DFT results

Task: estimate the r2SCAN result for a (10-11) slab of Ta<sub>5</sub>Nb<sub>2</sub>Ni<sub>6</sub> intermetallic (ca. 8 Å thick, in the ordered crystal's own setting).
Answer: work function Φ 4.32 eV

Task: estimate the HSEsol result for a neutral molybdenum-on-vanadium antisite (Mo<sub>V</sub>) in tantalum vanadium molybdenum carbide (TaVMoC<sub>2</sub>) [R3m] (35-site supercell).
Answer: density of states within about 0.4 eV of the Fermi energy 0.479 states/eV per atom

Task: estimate the HSE06 result for La2Rh3AuSb4 [C222].
Answer: density of states within about 0.4 eV of the Fermi energy 0.333 states/eV per atom

Q: What does MS-PBEl give for a (100)-oriented surface of Sr<sub>2</sub>CaAu intermetallic [Pnma] (t<sub>film</sub> = 11.9 Å) (remark: doubtful: it includes the strain energy of another functional's geometry)?
A: The specific surface energy is 0.53 J m-2.